Simulation summary

rev-vdW-DF2 gives the reaction WO2Cl2(g) + 1/2 CH3OH(g) → W(s) + 1/2 CO(g) + O2(g) + 2 HCl(g) (remark: this method missed its lab check, putting depositions too far uphill) a ΔE<sub>elec</sub> of reaction of 6.42 eV, a free energy change of the reaction at 200 °C, 1 bar of each gas of 4.96 eV, a free energy change of the reaction at 300 °C, 1 bar of each gas of 4.70 eV and a free energy change of the reaction at 400 °C, 1 bar of each gas of 4.45 eV.
r²SCAN+rVV10//rev-vdW-DF2 gives the reaction Co(Me-amd)2(g) + 2 HCHO(g) → Co(s) + 2 C2H2(g) + 4 HCN(g) + 2 CO(g) + 7 H2(g) (Me-amd: N,N'-dimethylacetamidinate) (remark: this method missed its lab check, putting depositions too far uphill) a ΔE<sub>elec</sub> of reaction of 13.24 eV, a free energy change of the reaction at 200 °C, 1 bar of each gas of 3.56 eV, a free energy change of the reaction at 300 °C, 1 bar of each gas of 1.94 eV and a free energy change of the reaction at 400 °C, 1 bar of each gas of 0.29 eV.
r²SCAN+rVV10//rev-vdW-DF2 gives the net reaction Ni(CH<sub>2</sub>CHCH<sub>2</sub>)<sub>2</sub>(gas) + 12 H<sub>2</sub>O<sub>2</sub>(gas) → Ni(solid) + 6 CO<sub>2</sub>(gas) + 5 H<sub>2</sub>(gas) + 12 H<sub>2</sub>O(gas) (remark: this method missed its lab check, putting depositions too far uphill) a ΔE<sub>elec</sub> of reaction of -37.68 eV, a free energy change of the reaction at 200 °C, 1 bar of each gas of -44.65 eV, a free energy change of the reaction at 300 °C, 1 bar of each gas of -45.88 eV and a free energy change of the reaction at 400 °C, 1 bar of each gas of -47.10 eV.
rev-vdW-DF2 gives the reaction Ir(MeCp)(cod)(g) + 9/2 CH3CH(CH3)OH(g) → Ir(s) + 9/2 CH3C(CH2)OH(g) + 7 C2H4(g) (cod: 1,5-cyclooctadiene) (remark: this method missed its lab check, putting depositions too far uphill) a ΔE<sub>elec</sub> of reaction of 7.15 eV, a free energy change of the reaction at 200 °C, 1 bar of each gas of 1.37 eV, a free energy change of the reaction at 300 °C, 1 bar of each gas of 0.30 eV and a free energy change of the reaction at 400 °C, 1 bar of each gas of -0.76 eV.
optB88-vdW//rev-vdW-DF2 gives the reaction 2 Ni(iPr-amd)2(g) + SiCl4(g) + 8 H2(g) → Ni2Si(s) + 4 CH3CH(CH3)NCHCH3(g) + 4 CH3CHCH2(g) + 4 HCl(g) + 4 NH3(g) (iPr-amd: N,N'-diisopropylacetamidinate) (remark: this method missed its lab check, putting depositions too far uphill) a ΔE<sub>elec</sub> of reaction of 1.42 eV, a free energy change of the reaction at 200 °C, 1 bar of each gas of -3.56 eV, a free energy change of the reaction at 300 °C, 1 bar of each gas of -4.69 eV and a free energy change of the reaction at 400 °C, 1 bar of each gas of -5.79 eV.
RPBE//rev-vdW-DF2 gives the reaction Rh(hfac)(CO)2(g) + 9/4 N2H4(g) → Rh(s) + CO2(g) + 4 HCN(g) + 2 CO(g) + 1/4 N2(g) + 6 HF(g) (hfac: hexafluoroacetylacetonate) (remark: this method missed its lab check, putting depositions too far uphill) a ΔE<sub>elec</sub> of reaction of 0.60 eV, a free energy change of the reaction at 200 °C, 1 bar of each gas of -7.51 eV, a free energy change of the reaction at 300 °C, 1 bar of each gas of -9.01 eV and a free energy change of the reaction at 400 °C, 1 bar of each gas of -10.52 eV.
r²SCAN+rVV10//rev-vdW-DF2 predicts that the reaction Al(C2H5)3(g) + 1/2 [Cu(Me-amd)]2(g) → Cu(s) + Al(Me-amd)(C2H5)2(g) + C2H4(g) + 1/2 H2(g) (Me-amd: N,N'-dimethylacetamidinate) (remark: this method missed its lab check, putting depositions too far uphill) has a ΔE<sub>elec</sub> of reaction of -1.28 eV, a free energy change of the reaction at 200 °C, 1 bar of each gas of -2.06 eV, a free energy change of the reaction at 300 °C, 1 bar of each gas of -2.20 eV and a free energy change of the reaction at 400 °C, 1 bar of each gas of -2.34 eV.
r²SCAN+rVV10//rev-vdW-DF2 gives the reaction ZrF4(g) + 7/2 [AlI3]2(g) + 21/2 H2(g) → ZrAl3(s) + 4 AlF(g) + 21 HI(g) (remark: this method missed its lab check, putting depositions too far uphill) a ΔE<sub>elec</sub> of reaction of 30.12 eV, a free energy change of the reaction at 200 °C, 1 bar of each gas of 22.02 eV, a free energy change of the reaction at 300 °C, 1 bar of each gas of 20.51 eV and a free energy change of the reaction at 400 °C, 1 bar of each gas of 19.04 eV.
r²SCAN+rVV10//rev-vdW-DF2 predicts that the reaction Ni(iPr-amd)2(g) + 1/2 [Al(N(CH3)2)3]2(g) → NiAl(s) + 2 CH3CH(CH3)NC(CH3)NC(CH3)CH3(g) + 3/2 HN(CH3)2(g) + 3/2 CH3NCH2(g) + H2(g) (iPr-amd: N,N'-diisopropylacetamidinate) (remark: this method missed its lab check, putting depositions too far uphill) has a ΔE<sub>elec</sub> of reaction of 3.45 eV, a free energy change of the reaction at 200 °C, 1 bar of each gas of -0.79 eV, a free energy change of the reaction at 300 °C, 1 bar of each gas of -1.56 eV and a free energy change of the reaction at 400 °C, 1 bar of each gas of -2.34 eV.
optB88-vdW//rev-vdW-DF2 predicts that the reaction Cu(hfac)(cod)(g) + [Al(N(CH3)2)3]2(g) → CuAl(s) + Al(N(CH3)2)2(hfac)(g) + cod(g) + 4 CH3NCH2(g) + 2 H2(g) (cod: 1,5-cyclooctadiene, hfac: hexafluoroacetylacetonate) (remark: this method missed its lab check, putting depositions too far uphill) has a ΔE<sub>elec</sub> of reaction of 5.68 eV, a free energy change of the reaction at 200 °C, 1 bar of each gas of 0.30 eV, a free energy change of the reaction at 300 °C, 1 bar of each gas of -0.66 eV and a free energy change of the reaction at 400 °C, 1 bar of each gas of -1.61 eV.
optB88-vdW//rev-vdW-DF2 predicts that the reaction 3 Ni(tmeda)Cl2(g) + 1/2 [AlCl3]2(g) + 9/2 H2(g) → Ni3Al(s) + 3 tmeda(g) + 9 HCl(g) (tmeda: tetramethylethylenediamine) (remark: this method missed its lab check, putting depositions too far uphill) has a ΔE<sub>elec</sub> of reaction of 4.68 eV, a free energy change of the reaction at 200 °C, 1 bar of each gas of 0.99 eV, a free energy change of the reaction at 300 °C, 1 bar of each gas of 0.28 eV and a free energy change of the reaction at 400 °C, 1 bar of each gas of -0.42 eV.
optB88-vdW//rev-vdW-DF2 gives the reaction MoBr4(g) + 3 SiH4(g) → MoSi2(s) + SiBr4(g) + 6 H2(g) (remark: this method missed its lab check, putting depositions too far uphill) a ΔE<sub>elec</sub> of reaction of -3.30 eV, a free energy change of the reaction at 200 °C, 1 bar of each gas of -4.61 eV, a free energy change of the reaction at 300 °C, 1 bar of each gas of -4.85 eV and a free energy change of the reaction at 400 °C, 1 bar of each gas of -5.11 eV.